DFT results

1. bixbyite dysprosium(III) oxide, substitutional Nb impurity at the Dy site (Nb(Dy)), Wyckoff 8a site, 6-fold coordinated by O, mean neighbour distance 2.28 Å: DD-RSH-CAM dNN(Nb–O) at q = -1 2.30 Å, Nb dopant offset from the lattice site at q = -1 0.01 Å, dNN(Nb–O) at q = -2 2.21 Å, Nb dopant offset from the lattice site at q = -2 0.14 Å